Simulation summary

bilayer of WSSe (S-W-Se from the bottom) on MoSSe (Se-Mo-S from the bottom) in AbA CaC stacking, sites lettered from the bottom, anions in capitals, strained to a common lattice | optB86b-vdW (remark: not checked against measurements) | valence band maximum relative to the vacuum above: -4.720 eV | conduction band minimum relative to the vacuum above: -3.718 eV
amorphous In-Ga-Zn-O (In:Ga:Zn = 1:3:2), O atom (bonded to 3 Ga at 1.86 to 2.04 Å), defect-free, quenched sample 7 | DFT-r2SCAN (remark: such values missed their lab check; a learned potential made the glass) | quadrupole coupling C_Q of ¹⁷O: 6.32 MHz | field-gradient asymmetry η: 0.59
amorphous In-Zn oxide (In:Zn = 5:1), O atom (bonded to 3 In and 1 Zn at 2.15 to 2.24 Å), defect-free, quenched sample 1 | DFT-r2SCAN (remark: such values missed their lab check; a learned potential made the glass) | quadrupole coupling C_Q of ¹⁷O: 2.06 MHz | field-gradient asymmetry η: 0.70
host O atom near the interface of a-HfO<sub>2</sub> on a-InGa<sub>3</sub>Zn<sub>2</sub>O<sub>8</sub>, 3.0 Å into the amorphous HfO2 from interface 2, total charge +1, reaction: O-H → H on another O, sought towards the channel's middle | HSE06 + transition-state theory with a kT/h prefactor (remark: one path at one site in one model; not checked against measurements) | log10 of the zero-point-corrected forward rate per second (at 125 °C): -3.2 | log10 of the zero-point-corrected forward rate per second (at 400 °C): 3.6 | log10 of the zero-point-corrected reverse rate per second (at 125 °C): -1.7 | log10 of the zero-point-corrected reverse rate per second (at 400 °C): 4.5
insertion SiF<sub>4</sub>(g) + SiH<sub>2</sub>(g) → SiH<sub>2</sub>FSiF<sub>3</sub>(g) | ωB97X-D3(BJ) | Si-F distance (reacting bond in the first reactant): 1.57 Å | Si-F Mayer bond order (reacting bond in the first reactant): 1.20 | Hirshfeld charge on the Si in the first reactant: 0.69 e
zincblende InP (F-43m), nitrogen replacing phosphorus, charge 0, atom: In with 1 N at 2.25 Å and 3 P at 2.59 Å, 2.2 Å from the defect | r2SCAN ΔSCF (remark: such values missed their lab check, which had only other elements; one k-point can split like atoms by about 0.3 eV) | core-level In 3d binding-energy shift (relative to the perfect crystal): 0.13 eV | initial-state part of the In 3d shift (relative to the perfect crystal): 0.05 eV | final-state (screening) part of the In 3d shift (relative to the perfect crystal): 0.08 eV
the gas-phase reaction PH2(NiPr2) → PH + HNiPr2 | transition-state theory on CCSD(T)//PBE0-D3(BJ) (remark: not checked against measurements; the products need a change of spin) | log10 of the high-pressure rate constant in s⁻¹ (200 °C): -10.3 | log10 of the high-pressure rate constant in s⁻¹ (300 °C): -6.1 | log10 of the high-pressure rate constant in s⁻¹ (400 °C): -3.2
gaseous Si(NMe2)2, name: bis(dimethylamido)silicon | ωB97M-V without VV10//ωB97X-D3(BJ) (remark: not checked against measurements) | mean static electronic polarizability: 15.3 Å³
adsorbed RuO<sub>4</sub> on the clean (001) surface of C54-TiSi<sub>2</sub>, coverage 0.64 per nm², intact | r2SCAN+rVV10 (remark: not checked against measurements; partly dissociated, with a bond stretched by over 18%; the thin slab distorts; the surface is metastable, as it has a lower form; at best metastable, as a reacted form is lower in r2SCAN+rVV10; a bond of the surface opens) | adsorption energy (negative if bound): -10.50 eV
LaMgCu2 (P63/mmc), r2SCAN structure | LAK | product ρλ of resistivity and mean free path (constant mean free path, along a): 10.7 ×10⁻¹⁶ Ω m² | product ρλ of resistivity and mean free path (constant mean free path, along c): 24.8 ×10⁻¹⁶ Ω m² | product ρλ of resistivity and mean free path (constant mean free path, from the conductivity's mean over directions): 13.2 ×10⁻¹⁶ Ω m²
(22-43) twin–matrix interface in WC-type WC | DFT-r2SCAN | radius of the largest interstitial hole, to the nearest nucleus: 2.04 Å
SiCl on Si/Ti-terminated Ti<sub>5</sub>Si<sub>3</sub>(0001) | RPBE//rev-vdW-DF2 (remark: the same calculation in rev-vdW-DF2 missed its lab check; the program warned about an electronic state) | formation energy (against SiH4(g), HCl(g) and H2(g)): -1.08 eV